First-principles data

Within HSE06, a silicon-for-phosphorus substitution (site 1 of 2) in rhombohedral P4SbY5 [R-3m, no. 166] (1 out of 12) is found to have a substitution energy of 2.76 eV.
Within PBEsol, Cr substituting for Cd in zinc-blende CdS [F-43m] (1 in 16) is found to have a substitution energy of 1.39 eV.
Within MACE-MPA-0 (machine-learned potential), an aluminum-for-silicon substitution (site 2 of 4) in triclinic C5Ge3Si4Sn4 [P1, no. 1] (1 out of 8) is found to have a substitution energy of -0.15 eV.
Within SevenNet-l3i5 (machine-learned potential), a palladium-for-nickel substitution in CuAl2-type NiTa2 [I4/mcm, no. 140] (1 out of 8) is found to have a substitution energy of 0.53 eV.